Simulation summary

With DFT (PBE), we obtain for HfZrO$_4$ in Pmmn (remark: doubtful) a hole effective mass (harmonic mean over directions) of 1.250 m0.

With DFT (PBE), we obtain for Ga4Sb3Bi in P-43m a density of states within about 0.2 eV of the Fermi energy of 0.020 states/eV per atom and a relative energy vs. the P$\bar{4}$m2 polymorph of -4.54 meV atom⁻¹.

With DFT (PBEsol), we obtain for LaIn$_3$ in Pm$\bar{3}$m a bulk modulus B of 57 GPa.

Calculations on Ir$_4$SiGe$_3$ in Cm with DFT (PBE) yield a density of states within about 0.2 eV of the Fermi energy of 0.288 states/eV per atom.